Computed values

Ge diffusion along the Σ3 (111)[1-10] symmetric tilt grain boundary in fcc Cu
functional: RPBE
remark: the same calculation in r2SCAN missed its lab check
migration barrier of the pair of substitutional Ge and a vacancy on Cu sites (along [1-10]): 0.68 eV
migration barrier of the pair of substitutional Ge and a vacancy on Cu sites (along [11-2]): 0.68 eV